DFT results

r2SCAN run on diamond cubic Si (space group Fd-3m), Bi on Si's site next to interstitial Ni, net spin 0 μB at charge +1 and 1 μB at charge 0 (remark: the pair isn't bound at some charges; depends on the cell's size; such values missed their lab check) finished: 0 K emission peak width (FWHM) for capture of a CBM electron by the +1 charge state = 0.04 eV, PL band width W(0 K) for hole capture by the 0 state = 0.05 eV
PBE0-D3(BJ)//ωB97X-D3(BJ) run on gas-phase ion-pair formation e⁻ + ZnEt(NMe2) → ZnEt⁻ + NMe2⁺ (rearranged) + e⁻ (remark: not checked against measurements) finished: 0 K thermochemical threshold energy = 7.93 eV
r2SCAN ΔSCF run on β-gallium(III) oxide, In_Ga-Ca_Ga pair, charge -1, on the Ga site with 6 O at 1.94 to 2.07 Å, atom: Ca with 6 O at 2.16 to 2.33 Å, part of the defect (remark: such values missed their lab check, which had only other elements) finished: Ca 2p XPS chemical shift vs. Ca on the Ga site (q = -1) = 0.03 eV, initial-state Ca 2p binding-energy shift with respect to the Ca_Ga defect with charge -1 = 0.04 eV, final-state screening term in ΔEB(Ca 2p) relative to Ca_Ga(q = -1) = -0.01 eV
r2SCAN with semicore states run on amorphous gallium-zinc oxide (1:1 Ga:Zn), O atom (bonded to 1 Ga and 2 Zn at 1.81 to 1.95 Å), defect-free, melt-quenched sample 4 (remark: such values missed their lab check; a learned potential made the glass) finished: ¹⁷O NMR quadrupolar coupling parameter C_Q = 4.87 MHz
ωB97M-V/C-PCM//B3LYP-D4 run on reaction of the SiO2 model cluster Si(OH)F2-OSi(OH)3 with two molecules of HF in water that breaks the Si–O bond, associative route in 1 M pre-associated etchant with 3 extra explicit solvent waters (remark: this method missed its lab check; the change with temperature is unreliable) finished: log10 k (Eyring, per bond, k in s⁻¹, 80 °C, 1 M preassociated etchant) = 5.0
DD-PBE0 run on Cl_O defect in a-Ga-Zn-O (Ga/Zn = 1/5), in place of an O atom that was bonded to four Zn atoms at 1.96, 2.00, 2.02 and 2.03 Å (remark: a learned potential made the glass; not checked against measurements; one site in one model) finished: Fermi level, counted upwards from the conduction band minimum, at which the ion takes two electrons and parts into a neutral O vacancy and a distant ion (charge +1) = 0.03 eV
r2SCAN on HSE06 geometries run on tetragonal germania, Cd_Ge, charge -1, spin 1/2, about D2h symmetry, nucleus: Ge with 6 O at 1.79 to 1.93 Å, 3.48 Å from the atom with the most spin, mean of 4 alike finished: germanium-73 quadrupole coupling constant (QCC) = 39.0 MHz, atomic spin population (Voronoi partitioning) = 0.000 electrons
PBE0-D3(BJ)//ωB97X-D3(BJ) run on MoO2(CH3O)Cl + CH3OH → MoO2(CH3O)2 + HCl (gas-phase protonolysis) (remark: the same calculation in ωB97M-V missed its lab check on activation energies) finished: enthalpic barrier at 298 K from infinitely separated reactants along the singlet reaction path = 19.6 kJ/mol